Compound & Symmetry & Functional & Remark & Result \\
\hline
hexagonal Sc2AlN & P63/mmc & PET-OMAD-S (machine-learned potential) & - & shear modulus (Hill average) 65.14 GPa; Young's modulus (Hill average) 160.4 GPa; elastic constant C11 191.4 GPa; elastic constant C12 66.26 GPa; elastic constant C13 45.91 GPa; elastic constant C33 197.2 GPa \\
orthorhombic Rb8Na4BiAs3 & Imm2 & PBEsol & - & shear modulus (Hill average) 8.16 GPa; Young's modulus (Hill average) 20.47 GPa; highest zone-centre vibration of the computed cell 158.6 cm⁻¹; energy of mixing from Rb2NaBi and Rb2NaAs in the P63/mmc structure 7.070 meV/atom; Poisson's ratio (Hill average) 0.254; longitudinal speed of sound in a polycrystal 2.696 km/s \\
tetragonal Ca3Mg4 & I4/mmm & SevenNet-l3i5 (machine-learned potential) & - & shear modulus (Hill average) 8.96 GPa; Young's modulus (Hill average) 24.06 GPa; elastic constant C11 28.74 GPa; elastic constant C12 23.15 GPa; elastic constant C13 23.15 GPa; elastic constant C33 34.18 GPa \\
CsCuCdSeS & C2/m & PBEsol & - & shear modulus (Hill average) 7.52 GPa; Young's modulus (Hill average) 20.15 GPa; highest zone-centre vibration of the computed cell 396.4 cm⁻¹; Poisson's ratio (Hill average) 0.340; longitudinal speed of sound in a polycrystal 2.466 km/s; transverse speed of sound in a polycrystal 1.215 km/s \\
rhombohedral SrY4Se5 & R-3m & PET-OMAD-S (machine-learned potential) & - & shear modulus (Hill average) 30.49 GPa; Young's modulus (Hill average) 80.28 GPa; elastic constant C11 112.5 GPa; elastic constant C12 43.94 GPa; elastic constant C13 61.17 GPa; elastic constant C33 97.89 GPa \\
tetragonal YPd4Ga8 & I4/mmm & PET-OMat-S (machine-learned potential) & - & shear modulus (Hill average) 38.75 GPa; Young's modulus (Hill average) 103.0 GPa; elastic constant C11 158.8 GPa; elastic constant C12 80.20 GPa; elastic constant C13 70.71 GPa; elastic constant C33 147.8 GPa \\
rhombohedral CsCd2BO3Cl2 & R32 & PBEsol & - & shear modulus (Hill average) 8.15 GPa; Young's modulus (Hill average) 22.00 GPa; elastic constant C11 57.76 GPa; elastic constant C12 25.47 GPa; elastic constant C13 16.51 GPa; elastic constant C33 21.00 GPa \\
hexagonal Sc3Ru3BP2 & P-62m & SevenNet-0 (machine-learned potential) & - & shear modulus (Hill average) 52.71 GPa; Young's modulus (Hill average) 144.2 GPa; elastic constant C11 267.8 GPa; elastic constant C12 189.1 GPa; elastic constant C13 146.8 GPa; elastic constant C33 193.4 GPa \\
TiSnPtS6 & R3 & SevenNet-0+D3(BJ) (machine-learned potential) & doubtful: it relaxed to a cell whose proportions differ from the given one's by over 8% & shear modulus (Hill average) 13.09 GPa; Young's modulus (Hill average) 35.68 GPa; elastic constant C11 103.4 GPa; elastic constant C12 42.96 GPa; elastic constant C13 25.39 GPa; elastic constant C33 43.13 GPa \\
monoclinic Ba2As5P & Cm & PBEsol & - & shear modulus (Hill average) 21.99 GPa; Young's modulus (Hill average) 56.05 GPa; highest zone-centre vibration of the computed cell 335.8 cm⁻¹; energy of mixing from BaP3 and BaAs3 in the C2/m structure 6.525 meV/atom; Poisson's ratio (Hill average) 0.275; longitudinal speed of sound in a polycrystal 3.645 km/s \\
orthorhombic Ca2PdPt5Al4 & Cmmm & PBEsol & - & shear modulus (Hill average) 75.44 GPa; Young's modulus (Hill average) 192.4 GPa; highest zone-centre vibration of the computed cell 427.9 cm⁻¹; energy of mixing from CaPt3Al2 and CaPd3Al2 in the P6/mmm structure -3.610 meV/atom; Poisson's ratio (Hill average) 0.275; longitudinal speed of sound in a polycrystal 4.910 km/s \\
Mg2NbAs3 & Cmc21 & PET-MAD-S 1.6+D3(BJ) (machine-learned potential) & - & shear modulus (Hill average) 17.15 GPa; Young's modulus (Hill average) 47.15 GPa; highest zone-centre vibration of the computed cell 281.1 cm⁻¹; Poisson's ratio (Hill average) 0.375; longitudinal speed of sound in a polycrystal 4.455 km/s; transverse speed of sound in a polycrystal 1.994 km/s \\
monoclinic Cu4ZnHgSn2Se6Te2 & Cm & SevenNet-0 (machine-learned potential) & - & shear modulus (Hill average) 11.70 GPa; Young's modulus (Hill average) 32.46 GPa; highest zone-centre vibration of the computed cell 193.4 cm⁻¹; energy of mixing from Cu2HgSnSe3Te and Cu2ZnSnSe3Te in the Cm structure 2.187 meV/atom; Poisson's ratio (Hill average) 0.387; longitudinal speed of sound in a polycrystal 3.275 km/s \\
monoclinic Hf2Nb4C3 & C2/m & PET-OMat-S (machine-learned potential) & - & shear modulus (Hill average) 65.39 GPa; Young's modulus (Hill average) 174.3 GPa; highest zone-centre vibration of the computed cell 635.5 cm⁻¹; energy of mixing from Nb2C and Hf2C in the P-3m1 structure 15.5 meV/atom; Poisson's ratio (Hill average) 0.333; longitudinal speed of sound in a polycrystal 5.257 km/s \\
tetragonal Pt2AuCuPd4 & I4/mmm & EAM (force field) & - & shear modulus (Hill average) 56.45 GPa; Young's modulus (Hill average) 155.9 GPa; elastic constant C11 316.9 GPa; elastic constant C12 148.4 GPa; elastic constant C13 193.1 GPa; elastic constant C33 257.2 GPa \\
tetragonal Li2CdSiSe4 & I-42m & HSE06 & - & shear modulus (Hill average) 17.14 GPa; Young's modulus (Hill average) 44.69 GPa; elastic constant C11 58.84 GPa; elastic constant C12 37.01 GPa; elastic constant C13 27.68 GPa; elastic constant C33 45.68 GPa \\